Simulation summary

| Crystal | Symmetry | Case | Theory | Result | experimental value |
|---|---|---|---|---|---|
| NaBiTi2O6 | I4mm | - | r²SCAN | volume 13 Å³/atom | - |
| Na$_3$Li$_3$Sb$_2$ | P$\bar{4}$m2, #115 | (201) surface | r2SCAN+rVV10 | surface energy σ 0.6 J m-2 | - |
| Cu$_2$O | Cmme, #67 | (061) surface | r2SCAN+U+rVV10 | surface energy σ 0.9 J m-2 | - |
| defect chalcopyrite HgAl$_2$S$_4$ | - | - | r²SCAN | D$_{calc}$ 4.00 g/cm3; E$_{compound}$ − E$_{competing}$ phases -32 meV per atom; cohesive energy 3.76 eV/atom | density 4.11 g/cm³ (tetragonal, chalcopyrite type, X-ray density) |